DFT results

Task: estimate the DD-PBE0 on HSE06 geometries result for Cl on O's site next to Y on Zr's site in monoclinic ZrO2 [P21/c] (charge -1, spin 1/2, on the O site with 3 Zr at a mean 2.09 Å, about C1 symmetry, nucleus: Zr with 6 O at 2.09 to 2.29 Å and 1 Cl at 2.46 Å, with the most spin) (remark: hardly checked against measurements for such a metal; the orbital term is left out, and may be large; the isotropic part lacks core polarization).
Answer: axial ⁹¹Zr hyperfine coupling b (A∥ = a + 2b) 10.0 MHz

Task: estimate the r2SCAN on HSE06 geometries result for the W–Al complex (WHf–AlZr) in ordered Hf$_{0.5}$Zr$_{0.5}$O$_2$ [Pc] (polar orthorhombic phase, Hf and Zr in alternate (001) planes, charge -3, spin 1, about C1 symmetry, nucleus: Zr with 7 O at 2.04 to 2.29 Å, 3.44 Å from the atom with the most spin) (remark: hardly checked against measurements for such a metal; the isotropic part lacks core polarization; in a test radical the isotropic part was over 25% off the all-electron value).
Answer: axial ⁹¹Zr hyperfine coupling b (A∥ = a + 2b) 0.42 MHz